Computed values

ordered CaSn₂Se₁.₅S₁.₅ (space group P2/m), 1/1 SL / HSE06 / average bond length from Se to its 6 closest atoms: 2.960 Å / average bond length from S to its 6 closest atoms: 2.960 Å
LuScSe₂ (space group P-6m2), 2/2 SL / r2SCAN / theoretical density: 7.332 g/cm3 / mean nearest-neighbour (NN) spacing: 2.740 Å / length of lattice vector a: 3.863 Å / unit-cell edge length c: 13.24 Å / average bond length from Sc to its 6 closest atoms: 2.745 Å / average bond length from Lu to its 6 closest atoms: 2.813 Å